## Pt2NbSSe5 in P3m1, at 2 GPa
MS1 results
density of states within about 0.2 eV of the Fermi level: 0.286 states/eV per atom

## Pb2Au2CaSr in P-3m1, on the lattice of SrCaAu2Sn2
DFT (LDA) results
density of states within about 0.2 eV of the Fermi level: 0.330 states/eV per atom

## FeMnSe2 in P-4m2, -1.5% uniaxial strain along [001]
PBEsol+SOC results
density of states within about 0.2 eV of the Fermi level: 0.708 states/eV per atom
largest spin moment on one atom: 2.021 μB
largest orbital moment on one atom, in size: 0.050 μB

## Co3CuAl4 in P2/m, +3.6% uniaxial strain along [001]
DFT (r2SCAN) results
density of states within about 0.2 eV of the Fermi level: 0.499 states/eV per atom
energy relative to the unstrained cell: 11.74 meV/atom
uniaxial stress, positive in tension: 8.683 GPa

## Mo7Zr in P4/mmm
TPSS results
density of states within about 0.2 eV of the Fermi level: 0.524 states/eV per atom

## Sb2AsS2 in C2/m
rev-vdW-DF2 results
density of states within about 0.2 eV of the Fermi level: 0.019 states/eV per atom

## gamma-CuTi-type AgTi
rev-vdW-DF2 results
density of states within about 0.2 eV of the Fermi level: 0.538 states/eV per atom

## Zr5Al2C2N in R-3m
DFT (PBEsol) results
density of states within about 0.2 eV of the Fermi level: 0.322 states/eV per atom

## Co2NiAl5 in R-3m, at 4.5 GPa
DFT (PBEsol) results
density of states within about 0.2 eV of the Fermi level: 0.818 states/eV per atom
spin polarisation near the Fermi level: -45.36 %
largest spin moment on one atom: 1.193 μB

## CaScSb2 in I4/mmm
r2SCAN+rVV10 results
density of states within about 0.2 eV of the Fermi level: 0.732 states/eV per atom

## PtNiFe2 in P4/mmm
r2SCAN+SOC results
density of states within about 0.2 eV of the Fermi level: 0.573 states/eV per atom
largest spin moment on one atom: 3.022 μB
largest orbital moment on one atom, in size: 0.069 μB

## Al2Co4MoTa in P4/mmm, +1.5% biaxial strain in the (001) plane
DFT (r2SCAN) results
density of states within about 0.2 eV of the Fermi level: 0.304 states/eV per atom
spin polarisation near the Fermi level: 94.19 %
largest spin moment on one atom: 1.253 μB

## PdMo3 in Pm-3n, on the lattice of Nb3Pd
DFT (LDA) results
density of states within about 0.2 eV of the Fermi level: 1.229 states/eV per atom

## IrRhSrGe2 in I-4m2
hybrid DFT (HSE06) results
density of states within about 0.2 eV of the Fermi level: 0.194 states/eV per atom

## ZrRh4Ga3 in R-3m, -1% biaxial strain in the (0001) plane
DFT (PBEsol) results
density of states within about 0.2 eV of the Fermi level: 0.544 states/eV per atom
energy relative to the unstrained cell: 2.945 meV/atom
mean in-plane stress, positive in tension: -3.084 GPa

## Al5PdLa in P4/mmm
vdW-DF3-opt1 results
density of states within about 0.2 eV of the Fermi level: 0.416 states/eV per atom
shear modulus (Hill average): 52.79 GPa
Young's modulus (Hill average): 130.3 GPa
elastic constant C11: 168.5 GPa
elastic constant C12: 30.57 GPa
elastic constant C13: 41.35 GPa